{"formula": "rhombohedral Bi₃SbTe₆", "sg": "R3̄m", "case": "tantalum interstitial (Taᵢ), ordered phase of the alloy", "xc": "HSE06 hybrid DFT", "nearest-neighbor Ta-Te distance (charge state +5) [Å]": 2.66, "nearest-neighbor Ta-Te distance (charge state +3) [Å]": 2.68, "nearest-neighbor Ta-Te distance (charge state +2) [Å]": 2.76, "nearest-neighbor Ta-Sb distance (charge state +1) [Å]": 2.71}